Simulation summary

| Compound | Space group | Theory | Remark | Energy of formation [eV per atom] | measured |
|---|---|---|---|---|---|
| GaPtV | P63/mmc | GGA-PBEsol | not the ground state; doubtful | -0.48 | - |
| ZnNa2O2 | I4/mmm | SevenNet-0 (machine-learned potential) | - | -1.33 | ZnNa2O2 (phase not stated): formation enthalpy = -188 kcal/mol (298 K) |